Computed values

| Formula | Symmetry | Case | Theory | Remark | Work function [eV] |
|---|---|---|---|---|---|
| Ba4PtP | - | (001)-oriented slab, thickness ≈ 10 Å, indices referred to the ordered cell | DFT (r2SCAN) | - | 2.3 |
| Cr2B | - | (010) film, about 7 Å thick, with Fe for the outermost Cr | DFT (r2SCAN) | doubtful | 4.2 |
| NbRh2Al | - | (110)-oriented slab, t ≈ 8 Å, outermost Al atoms replaced with Ga | DFT (PBEsol) | - | 4.6 |
| FePt4Ni3 | I4/mmm | (100) surface, 9.5 Å film | hybrid DFT (HSE06) | - | 4.7 |
| (100) LaRu2Si2N surface | I4/mmm, no. 139 | thickness t = 10.2 Å | DFT (LDA) | - | 4.5 |
| TaMoSi | P-62m | (10-10) surface, 11.9 Å film | rev-vdW-DF2 | - | 4.8 |
| (010) HfTi2Sb surface | Cmcm, no. 63 | thickness t = 10.0 Å | r2SCAN+D3(BJ)-ATM | - | 3.2 |
| (10-10) YbCdSn surface | P-62m, no. 189 | thickness t = 19.4 Å | r2SCAN+SOC | - | 3.5 |
| (010) TaRhP surface | Pnma, no. 62 | thickness t = 7.5 Å | r2SCAN+SOC | - | 4.6 |
| ZrAuIn | P63mc | (11-20) surface, 4.6 Å film | DFT (LDA) | - | 4.6 |
| Mo2VSe5Te | - | Al on the Mo site (Al_{Mo}) (next to 4 Se and 2 Te) in a sheet, 1 of 6 replaced | DFT (r2SCAN) | doubtful | 5.4 |
| (001) CoCr2Te4 surface | C2/m, no. 12 | thickness t = 11.6 Å | hybrid DFT (HSE06) | - | 5.0 |
| (11-20) Ti4C2PSe surface | P-6m2, no. 187 | thickness t = 8.0 Å | r2SCAN+SOC | - | 4.2 |
| (010) SrLa5Ag6 surface | Cmmm, no. 65 | thickness t = 8.0 Å | DFT (r2SCAN) | - | 2.9 |
| Mg2Ir2Al | Immm | (100) surface, 7.8 Å film | DFT (PBEsol) | - | 4.4 |
| (11-20) Ag2Cu5 surface | R-3m, no. 166 | thickness t = 4.0 Å | DFT (LDA) | - | 4.7 |
| SnZnS2 | P63mc, no. 186 | nanosheet, 3-layer stack | MS0 | doubtful | 3.3 |
| (001) Zr2Sn surface | Pnma, no. 62 | thickness t = 13.7 Å | DFT (PBEsol) | - | 3.3 |
| MgYPt4Al2 | - | (11-20)-oriented slab, film thickness ~9 Å, plane indexed on the ordered lattice, Zn replacing the outermost Mg atoms | DFT (PBEsol) | - | 4.6 |
| Mg6Rh2Pd | P-3m1 | (0001) surface, 16.9 Å film | DFT (PBEsol) | - | 3.2 |
| (100) MoNi5 surface | Cmmm, no. 65 | thickness t = 5.3 Å | DFT (PBEsol) | - | 4.8 |
| (10-10) Ti3Mo3Ge2Si surface | P-62m, no. 189 | thickness t = 18.1 Å | r2SCAN+SOC | - | 4.2 |
| (11-20) LaNiSb surface | P63/mmc, no. 194 | thickness t = 10.9 Å | DFT (PBEsol) | - | 3.7 |
| Ba4Sr4Ca5 | I4/m | (101) surface, 5.5 Å film | SOGGA | - | 2.4 |
| (11-20) Sc2SbSe surface | P-6m2, no. 187 | thickness t = 7.9 Å | mBEEF | - | 4.0 |
| (010) MoCS surface | Cmc21, no. 36 | thickness t = 20.2 Å | DFT (LDA) | - | 5.1 |
| (100) PbTe2 surface | I4/mcm, no. 140 | thickness t = 6.9 Å | DFT (r2SCAN) | doubtful | 4.9 |
| V5MoFe4 | P4/mmm | (110) surface, 6.2 Å film | DFT (PBEsol) | - | 4.7 |
| (11-20) Pt2AuCu surface | P63/mmc, no. 194 | thickness t = 5.5 Å | DFT (r2SCAN) | - | 5.3 |
| SrAu2Ga2Sn | - | (11-20)-oriented slab, t ≈ 9 Å, outermost Au atoms replaced with Cu | DFT (r2SCAN) | - | 3.7 |
| Au4Cu2Zn3 | - | (001) film, about 12 Å thick (on the ordered crystal's own axes), with Cd for the outermost Au | BEEF-vdW | - | 4.3 |
| NbMo2Se4Te2 | - | nanosheet | DFT (r2SCAN) | - | 5.3 |